formula, space group, case, theory, remark, result
Cl adatom on Si-terminated Mo₅Si₃(110), -, -, r²SCAN+rVV10//rev-vdW-DF2, the same calculation in rev-vdW-DF2 missed its lab check on binding energies, Gibbs free energy change on adsorption (harmonic) at 200 °C and 10 Pa -2.93 eV; Gibbs free energy change on adsorption (harmonic) at 300 °C and 10 Pa -2.72 eV; Gibbs free energy change on adsorption (harmonic) at 400 °C and 10 Pa -2.52 eV
non-crystalline In–Ga–Zn oxide with [In]:[Ga]:[Zn] = 1:1:2, -, "Zn atom (neighbours O at 1.97, 2.03 and 2.11 Å; H at 1.64 Å; nearest metal Zn at 2.77 Å; 1.64 Å from the defect) at interstitial H (charge -1; as H on metal; nearest metals Zn at 1.6 Å, Zn at 1.9 Å, Zn at 2.6 Å, Ga at 2.8 Å and Zn at 3.2 Å)", LAK on r²SCAN geometries, such values missed their lab check; a learned potential made the glass; usually not the lowest form at this charge, nuclear quadrupole coupling constant C_Q of ⁶⁷Zn 44.8 MHz; η (EFG) 0.28
clean W(110) surface, -, "Si2Cl6 adsorbed on a full inhibitor layer of (dimethylamino)trimethylsilane (bound by SiMe3(NMe2) → SiC5H14N* + ½ H2; 2.0 per nm²), less one molecule per cell,, A = 1.48 nm² per cell", transition-state theory on optB88-vdW//r²SCAN+rVV10, not checked against measurements; its electronic state is in doubt; with estimated vibrations, molecular desorption activation energy from the local Arrhenius slope at 400 °C 0.91 eV; log10(k_des/s⁻¹) for molecular desorption at 250 °C 8.1; log10(k_des/s⁻¹) for molecular desorption at 400 °C 10.1; log10(k_des/s⁻¹) for molecular desorption at 550 °C 11.3
"hydroxylated m-ZrO₂ (1̄11) surface, bridging OH density 4.5 nm⁻², following replacement of 3.0 OH nm⁻² by Cl", -, surface area of 1.33 nm² per cell, HSE06//r²SCAN+rVV10, -, "vacuum level shift relative to the unmodified surface, referenced to the electrostatic potential deep in the slab 1.08 eV"
CH₂ICHO adsorbed on the Ru(0001) surface, -, -, detailed balance with unit sticking on rev-vdW-DF2, "this method missed its lab check on binding energies; some starts fell apart, so it may be short-lived", log10 of the desorption rate constant in s⁻¹ at 200 °C -4.1; log10 of the desorption rate constant in s⁻¹ at 300 °C -0.2; log10 of the desorption rate constant in s⁻¹ at 400 °C 2.5
"MoSe₂ (2H polytype, P63/mmc) containing 5.0×10²⁰ As atoms per cm³ on 1.56% of its Se lattice sites", -, "layered bulk, periodic dopants (q = 0), undoped r2SCAN+rVV10 cell, w/o SOC", LAK on r²SCAN+rVV10 geometries, the same calculation in HSE06 missed its lab check; the sampled k-points may miss some valleys, free-hole optical mass m_opt 1.06 m_0; unscreened plasma frequency 0.810 eV
cleavage of the Ge–Si bond by aqueous HF₂⁻ in the GeH(SiH₃)(OH)-SiH₃ cluster model of SiGe, -, "3 extra explicit H2O, [etchant] = 1 M, direct route, no adduct", ωB97M-V/SMD//B3LYP-D4, this method missed its lab check; ωB97M-V's barriers for Ge and SiGe are far above those from measured etch rates, largest free energy barrier at 25 °C measured from the reactants or any preceding minimum 139.2 kJ mol⁻¹; per-bond log10 TST rate (rate in s⁻¹) for 1 M etchant at T = 25 °C -11.6; dilute-limit log k at 25 °C (k = second-order Eyring rate constant per bond in M⁻¹ s⁻¹) -11.6
gas-phase reaction MoCp(allyl)(CO)2 → MoCp(allyl)(CO) + CO, -, -, ωB97M(2)//PBE0-D3(BJ), this method missed its lab check; a ground state's spin is unsure, BDE at 298 K 204.4 kJ mol⁻¹
Cl on O's site in amorphous InGaZnO4 (cooled at 3 K/ps), -, "at an O site originally bonded to Zn at 2.02 Å, In at 2.07 Å, Zn at 2.10 Å, In at 2.12 Å", HSE06, a learned potential made the glass; not checked against measurements; one site in one model; includes a lasting rearrangement of the glass, "ΔE_rxn of O vacancy filling (½Cl₂ reference, charge 0 → +1, EF = EC, negative when favored) -1.36 eV; ΔE_rxn of O vacancy filling (½Cl₂ reference, charge +2 → +1, EF = EC, negative when favored) -1.78 eV"
single Ga atom on freestanding 1T-TiS₂ monolayer with one S vacancy in the top S layer, -, where the adatom comes to rest after approaching the upper face, r²SCAN+rVV10, -, QTAIM charge of Ga 0.71 e; Hirshfeld moment on Ga 0.00 μ_B; total spin moment of the cell 3 μ_B; nearest-neighbor Ga–S distance 2.61 Å
Ca-doped wurtzite GaN with 12.5% cation substitution and compensating N vacancies on 4.17% of N sites, -, "fully relaxed Ga₄₂Ca₆N₄₆ supercell, one special quasi-random structure", r²SCAN+rVV10, -, volume/cation 23.72 Å³; unit-cell c/a ratio 1.603; ⟨u⟩ 0.3890
freestanding (1̄01)-oriented monoclinic HfO₂ (P21/c) thin film with a thickness of 4 cation layers, -, no adsorbates, r²SCAN+rVV10, "not checked against measurements; the film left that phase as it relaxed, and what it became depends on the search", average bond length d_avg of surface O coordinated to 2 metal atoms 2.00 Å; mean net Bader charge of surface O coordinated to 2 metal atoms -1.29 e; average bond length d_avg of surface O coordinated to 3 metal atoms 2.10 Å; mean net Bader charge of surface O coordinated to 3 metal atoms -1.29 e
"initially bare Si0.5Ge0.5(100), with buckled dimers (p(2×2)), after adsorbing 8.2 F per nm²", -, "reaction 1/2 F2(g) → F(surface), 1.23 nm² cell", rev-vdW-DF2//r²SCAN+rVV10, "r2SCAN+rVV10 missed its lab check on metals; a rebuilt layer, which a real surface needn't reach; one random arrangement of the alloy", ΔEr averaged over coverage from 0 to this value -4.28 eV; average reaction energy from 6.5 per nm² to this coverage -4.42 eV
interstitial-type H defect near the boundary of non-crystalline Al₂O₃ on non-crystalline SiO₂, -, "within amorphous SiO₂, 3.6 Å off interface 2, attached to 1 O in charge state q = +1, to 1 Si in charge state q = -1", r2SCAN, one site in one model; a metastable level in HSE06; a lower state of another sort isn't counted; the same calculation in HSE06 missed its lab check, (+1/0) charge transition level above the VBM of amorphous Al₂O₃ 4.01 eV; (0/-1) charge transition level above the VBM of amorphous Al₂O₃ 2.35 eV
gaseous InCl3, -, name: indium trichloride, ωB97X-D3(BJ), -, center–ligand internuclear distance R(In–Cl) 2.283 Å; Cl-In-Cl bond angle 120 deg
the reaction Al(N(CH3)2)2* → Al(N(CH3)2)* + N(CH3)2* on Al/Rh-terminated RhAl(110), -, -, r²SCAN+rVV10//rev-vdW-DF2, this method puts whole depositions too far uphill, reaction energy for separately adsorbed reactants and products 0.31 eV
bare Cu(100) surface, -, "ordered monolayer of the amine C4H11N (R-NH2 → RNH2*, R = butyl), 4.51 molecules/nm², 2 per cell", rev-vdW-DF2, not checked against measurements, work function of the bare surface 4.81 eV
"one Cu atom on free-standing graphene with a single C vacancy, at 6% biaxial tension", -, -, rev-vdW-DF2 on r²SCAN+rVV10 geometries, not checked against measurements; leaving the opening costs more, penetration barrier through the sheet from the landing site 0.23 eV
alpha-quartz SiO2, P3221, "C on Si's site next to Ge on Si's site, charge -1, spin 1/2, about C1 symmetry", HSE06, this charge is never the stable one, combined contribution of all carbon atoms to the net spin magnetisation 0.00 electrons; combined contribution of all germanium atoms to the net spin magnetisation 0.46 electrons; combined contribution of all oxygen atoms to the net spin magnetisation 0.52 electrons; combined contribution of all silicon atoms to the net spin magnetisation 0.01 electrons
the reaction cyclo[C(CH2CH3)(SiCl)CHCHCHCH]* → (EtCp)* + SiCl* on Ru/Si-terminated CsCl-type RuSi(110), -, -, r²SCAN+rVV10//rev-vdW-DF2, the same calculation in rev-vdW-DF2 missed its lab check, activation energy (Ea) relative to the adsorbed reactant state 0.74 eV
polar orthorhombic (Pca21) Hf₀.₅Zr₀.₅O₂ with In on 3.12% of the cation sites and Ta on 3.12% of the cation sites, -, "zero stress, single Hf₁₅Zr₁₅InTaO₆₄ SQS cell, homogeneous polarization switching with polar and spacer layers interchanged", LDA, not checked against measurements, "energy difference between the reversed and initial states at fixed dopant positions -0.6 meV per formula unit; c-axis spontaneous polarization, half the polarization change on switching 56.5 μC cm⁻²"
interfacial fluorine interstitial in coincidence-matched tetragonal WSi₂(110)/3C-SiC(111) with the SiC slab terminated by Si, -, "most stable interstitial site, 0.71 nm² per solute atom, 4:9 coincidence of surface unit cells, 0.2° in-plane rotation, strain in SiC of -1.7% and -2.5%", r2SCAN, "not checked against measurements; an idealized interface, with no sites tried inside the SiC", solute segregation energy from a bulk interstitial position in WSi₂ (negative for binding) -5.00 eV
a free-standing (-111) film of 6 cation layers cut from monoclinic (P21/c) ZrO2, -, "bare, doped with 2 Al for Zr and 1 O vacancy per 44 Å² cell, dopants in the middle layers", r²SCAN+rVV10, not checked against measurements; the doped film is only metastable, mean CN_eff(Al) 4.65; mean aluminum bond length ⟨d⟩ 1.857 Å; average Bader effective charge of Al 2.50 e; shortest interatomic distance d(Al–Al) 3.29 Å; minimum Al–oxygen vacancy separation 2.20 Å; bond-vector change averaged over bonds far from the dopants 0.09 Å
otherwise adsorbate-free Ge(001)-2×1 at −3.0% in-plane strain, -, "reaction H* + H* → H2(g) (recombinative desorption) at neighbouring atoms of two dimers in one row (Ge-H and Ge-H), A = 2.41 nm² per surface cell", rev-vdW-DF2//r²SCAN+rVV10, "not checked against measurements; a state with two lone dangling bonds may have a lower, spin-polarized form; includes a rearrangement after desorption", energy cost of desorbing the gaseous product from the surface -0.16 eV